{"formula": "NiAl3", "sg": "Pnma, #62", "case": "0.2 at.% Ni-rich", "xc": "RPBE + transition-state theory with r2SCAN vibrations", "remark": "the same calculation in r2SCAN missed its lab check on diffusion in compounds; leaves out a mechanism that could be faster; a lower path may exist", "Arrhenius activation energy of the a-axis mass-transport diffusion coefficient of complete formula units (not a tracer coefficient) at 300 °C [eV]": 1.61, "log10[D_f.u. (cm² s⁻¹)] for net mass transport, not tracer diffusion, at 100 °C, ∥ a": -24.2, "log10[D_f.u. (cm² s⁻¹)] for net mass transport, not tracer diffusion, at 300 °C, ∥ a": -16.6, "log10[D_f.u. (cm² s⁻¹)] for net mass transport, not tracer diffusion, at 400 °C, ∥ a": -14.5}
{"formula": "Al(CH3)3 adsorbed on Al-terminated θ-CuAl2(001) precovered with 1.6 hfac per nm²", "case": "1.83 nm² cell, hfac: hexafluoroacetylacetonate", "xc": "r2SCAN+rVV10//rev-vdW-DF2", "remark": "the same calculation in rev-vdW-DF2 missed its lab check on clean surfaces; the surface itself rearranges; the clean surface's cell may differ in width", "coverage-induced change in adsorption energy from the clean surface (positive if weaker) [eV]": 0.00}